Computed values

DFT-LDA predicts that rock-salt cadmium telluride (Fm-3m, No. 225) (remark: doubtful) has an electronic DOS in a window of about ±0.4 eV centered on the Fermi energy of 0.389 states/eV per atom.
DFT-LDA gives B20 MnSi (P213) (+1.6% uniaxial strain along [111], other dimensions held) a total magnetic moment per atom of 0.3 Bohr magnetons per atom. Experimentally, unstrained MnSi (B20, P213) has a saturation moment per atom of 0.2 μB (spontaneous moment per Mn; helimagnetic in zero field).
GFN1-xTB (tight binding) gives GeSn (I-4m2, No. 119) (+2% [110] uniaxial strain) a strain energy E_s of 2.865 meV/atom and an axial stress under uniaxial loading (tensile positive) of 2.171 GPa.
DFT (PBEsol) predicts that Mg6S5Te (P3m1, No. 156) has a conduction-band effective mass of 0.25 m_e.